Simulation summary

r²SCAN+D3(BJ)-ATM run on Ba7In3O2 (space group P2/m) finished: electronic DOS in a window of about ±0.4 eV centered on the Fermi energy = 0.565 states/eV per atom